DFT results

Crystal	Symmetry	Case	Method	Remark	Density of states within about 0.2 eV of the Fermi level [states/eV per atom]
(111)-oriented Hf2Rh6C surface	Fm-3m	film thickness 13.7 Å	hybrid DFT (HSE06)	-	0.650
(100)-oriented BaRhGe3 surface	I4mm	film thickness 9.0 Å	DFT-PBEsol	-	0.627
(110)-oriented CaMgAuIn surface	C2/m	film thickness 12.4 Å	r²SCAN+SOC	-	0.531
(100)-oriented RbAgInCl6 surface	C2	film thickness 10.4 Å	DFT (LDA)	-	0.479
(110)-oriented NbPdGa surface	I4mm	film thickness 10.2 Å	hybrid DFT (HSE06)	-	0.468
SrAu2ZnSn	I-4m2	(100) surface, 8.8 Å film	SG4	-	0.441
(100)-oriented Mg4RhNi surface	I422	film thickness 6.2 Å	TM	doubtful	0.536
(110)-oriented Sc3PdNi2 surface	P4/mmm	film thickness 6.7 Å	DFT-PBEsol	-	0.728